Computed values

According to r²SCAN on HSE06 geometries, the V_O defect in tetragonal ZrSiO4 (space group I4_1/amd, no. 141) (charge +1, spin 1/2, about Cs symmetry, nucleus: Zr with 7 O at 2.08 to 2.23 Å, 3.13 Å from the atom with the most spin) (remark: this charge is never the stable one; the isotropic part lacks core polarization; in a test radical the isotropic part was over 25% off the all-electron value) has an axial ⁹¹Zr hyperfine coupling b (A∥ = a + 2b) of -2.52 MHz.
At the HSE06 level, the Ti_Hf–Al_Zr complex in ordered Hf0.5Zr0.5O2 (space group Pc, no. 7) (polar orthorhombic phase, Hf and Zr in alternate (001) planes, charge 0, spin 1/2, about C1 symmetry, nucleus: Zr with 7 O at 2.03 to 2.46 Å, 2.46 Å from the atom with the most spin) (remark: a lower, rearranged state exists; the isotropic part lacks core polarization) shows an axial ⁹¹Zr hyperfine coupling b (A∥ = a + 2b) of -0.20 MHz.
According to r²SCAN on HSE06 geometries, the Y_Zr–Al_Zr complex in monoclinic ZrO2 (space group P2_1/c, no. 14) (charge -1, spin 1/2, about C1 symmetry, nucleus: Zr with 7 O at 2.03 to 2.33 Å, 3.72 Å from the atom with the most spin) (remark: this charge is never the stable one; the isotropic part lacks core polarization; in a test radical the isotropic part was over 25% off the all-electron value) has an axial ⁹¹Zr hyperfine coupling b (A∥ = a + 2b) of -1.23 MHz.
According to PBEsol on HSE06 geometries, the Zr_Si–Sn_Si complex in quartz (SiO2) (space group P3_221, no. 154) (charge +1, spin 1/2, about C1 symmetry, nucleus: Zr with 6 O at 1.89 to 2.74 Å, part of the defect, 2.33 Å from the atom with the most spin) (remark: the isotropic part lacks core polarization) has an axial ⁹¹Zr hyperfine coupling b (A∥ = a + 2b) of 0.19 MHz.